[LAK on r2SCAN geometries] am-InGaZnO4, H atom (neighbours Zn at 1.71 Å (which has 3 O), Ga at 1.86 Å (4 O), Zn at 2.02 Å (4 O); nearest O at 2.44 and 2.57 Å) at an O vacancy holding one H (charge +1; as H on metal; the missing O was bonded to 1 Ga and 2 Zn; nearest metals Zn at 1.9 Å, Zn at 2.1 Å, Ga at 2.1 Å, Zn at 2.8 Å and In at 3.3 Å) (remark: such values missed their lab check, which had only other elements; a learned potential made the glass; includes a lasting rearrangement of the glass; the sign means little, as η is near 1): ²H NMR quadrupolar coupling parameter C_Q = 0.043 MHz, EFG tensor asymmetry = 0.95